{"compound": "BaRh3Ga2", "space_group": "P6/mmm", "method": "SevenNet-0 (machine-learned potential)", "volume [Å³ per atom]": 19}
{"compound": "CsRbH2I4", "space_group": "I422", "method": "PET-OMat-S (machine-learned potential)", "volume [Å³ per atom]": 43}
{"compound": "Be3PbS3Se", "space_group": "P3m1", "method": "DFT-r2SCAN", "volume [Å³ per atom]": 19}
{"compound": "HfMoGe", "space_group": "Pnma", "system": "uniaxially strained by +1.5% along [010]", "method": "DFT-r2SCAN", "volume [Å³ per atom]": 17}
{"compound": "MgAg2SiSe4", "space_group": "I-42m", "system": "uniaxially strained by -3% along [001]", "method": "DFT-PBEsol", "volume [Å³ per atom]": 24}
{"compound": "HfV4W", "space_group": "F-43m", "method": "DFT-PBEsol", "volume [Å³ per atom]": 15}
{"compound": "BaCaBiTaO6", "space_group": "Cm", "method": "DFT-r2SCAN", "volume [Å³ per atom]": 15}
{"compound": "FrPdH", "space_group": "Cmcm", "method": "DFT-r2SCAN", "volume [Å³ per atom]": 28}